Na2HgO2 (space group I4/mmm), +1.2% shear strain between [100] and [001] | PET-OMat-S (machine-learned potential) | elastic strain energy: 0.113 meV atom⁻¹ | shear stress component: 0.166 GPa
14H-SiC, under biaxial strain of -3% in the (10-10) plane | Vashishta (force field) | elastic strain energy: 26.41 meV atom⁻¹ | mean in-plane stress (negative in compression): -14.12 GPa
orthorhombic Ga3AlP4 (space group Pmm2), -3% uniaxial strain parallel to [001] | PET-OMat-S (machine-learned potential) | elastic strain energy: 5.103 meV atom⁻¹ | σ (uniaxial, tension positive): -2.494 GPa
tetragonal K2TaNbO6 (space group P4/mmm), shear strain of +3% between the [110] and [001] directions | PBEsol | elastic strain energy: 3.438 meV atom⁻¹ | shear stress component: 2.903 GPa
monoclinic Ni3Sb2PCl (space group C2), uniaxial ε_[001] = -3%, ε⊥ = 0 | SevenNet-l3i5 (machine-learned potential) | elastic strain energy: 5.305 meV atom⁻¹ | σ (uniaxial, tension positive): -3.440 GPa
tetragonal Sr2TiNbO6 (space group P4/mmm), +1.5% uniaxial strain parallel to [100] | PET-MAD-S 1.6 (machine-learned potential) | elastic strain energy: 2.614 meV atom⁻¹ | σ (uniaxial, tension positive): 4.372 GPa
Zr3O (space group R-3c), +1% uniaxial strain along [0001] | PBE | elastic strain energy: 0.884 meV atom⁻¹ | σ (uniaxial, tension positive): 1.600 GPa
tetragonal Pb4C3Ge (space group P-4m2), under biaxial strain of -2% in the (001) plane | SevenNet-0 (machine-learned potential) (remark: doubtful: it relaxed to a cell whose proportions differ from the given one's by over 8%) | elastic strain energy: 3.416 meV atom⁻¹ | mean in-plane stress (negative in compression): -1.235 GPa